When a neutral Ca-site vacancy (VCa) in calcium copper arsenide CaCuAs [#157] (27-atom supercell) is calculated with OFR2, the computed gap between filled and empty levels is 0.000 eV.
We ran DFT (PBEsol) on Pt incorporated on the Ge sublattice (PtGe) in orthorhombic copper germanate (1/8 substitution) (remark: not the ground state; doubtful: the cells may be in different spin or electronic states, so their differences needn't come from the stated change) and found that its computed gap between filled and empty levels is 0.170 eV.
When S incorporated on the P sublattice (SP) (next to 4 Nb and 2 Ta) in ordered Ta0.5Nb0.5P [#7] (doped with 6.25% sulfur) is calculated with HSE06 hybrid DFT (remark: doubtful: the cell isn't fully relaxed), the computed gap between filled and empty levels is 0.000 eV.
When Co incorporated on the Mg sublattice (CoMg) in magnesium orthosilicate [#227] (1/16 substitution) is calculated with HSE06 hybrid DFT, the computed gap between filled and empty levels is 2.746 eV, the net spin moment of the cell is 3 μB and the largest spin moment on one atom is 2.687 μB.
We ran DFT-LDA on CaAsN [P21/m] and found that its computed gap between filled and empty levels is 0.000 eV.
We ran DD-RSH-CAM on Pb incorporated on the Cu sublattice (PbCu) in CuCNS [#186] (1/8 substitution) and found that its computed gap between filled and empty levels is 1.823 eV, its net spin moment of the cell is 1 μB and its largest spin moment on one atom is 0.180 μB.
We ran HSE06 hybrid DFT on N incorporated on the S sublattice (NS) (next to 3 Cd and 3 Pb) in lead cadmium tin sulfide Pb2Cd2SnS5 [#166] (1/20 substitution) and found that its computed gap between filled and empty levels is 0.000 eV.
When a neutral Al-site vacancy (VAl) (site 2 of 4) in ordered Ga0.125Al0.875P [#111] (64-atom supercell) is calculated with HISS, the computed gap between filled and empty levels is 1.333 eV, the net spin moment of the cell is 3 μB and the largest spin moment on one atom is 0.407 μB.
When Ta incorporated on the Sn sublattice (TaSn) (site 1 of 2) in titanium tin platinum selenide TiSn2PtSe8 [#156] (1/6 substitution) is calculated with DFT (PBEsol), the computed gap between filled and empty levels is 0.000 eV.
We ran r2SCAN0 on Mg24CSe23 [#146] and found that its computed gap between filled and empty levels is 0.000 eV and its largest spin moment on one atom is 1.289 μB.
When Be2Cu4Sn2PS7 [Cm] (far pair) is calculated with DFT-LDA, the computed gap between filled and empty levels is 0.000 eV.
We ran HSE06 hybrid DFT on Cu substituting for Cd in CdZn4O5 [I-4m2] (1 in 5) and found that its computed gap between filled and empty levels is 1.892 eV, its net spin moment of the cell is 1 μB and its largest spin moment on one atom is 0.761 μB.